Simulation summary

| Compound | Symmetry | Case | Method | Energy of substitution [eV] |
|---|---|---|---|---|
| Cd4SSe3 | Pmm2 | P substituting for S, 1 in 4 | DFT (PBEsol) | 2.1 |
| TiMoMn4 | F-43m | Nb substituting for Ti, 1 in 4 | PET-OMat-S (machine-learned potential) | 0.4 |